Calculated properties

RbIrF6 (rubidium hexafluoroiridate(V)) (P-1, #2) by r²SCAN -> formation energy -2.15 eV per atom
PdGe2 (Pnnm) by r²SCAN -> formation energy -0.18 eV per atom